Q: What does r²SCAN+rVV10 with HSE06 band edges give for I replacing Se in AgBiP$_{2}$Se$_{6}$ (R$\bar{3}$, #148) (site 18f at 0.0 0.37 0.63) (remark: further charges may be stable)?
A: The photoluminescence linewidth at 300 K for recombination of a valence-band hole with the defect in charge state -1 is 0.37 eV.

Task: estimate the r²SCAN+rVV10 with HSE06 band edges result for an I vacancy defect in Re$_{6}$Se$_{7}$I$_{4}$ (R3c, #161) (site 6a at 0 0 0.14) (remark: further charges may be stable).
Answer: full width at half maximum of the emission band at 300 K for electron capture at charge 0 0.16 eV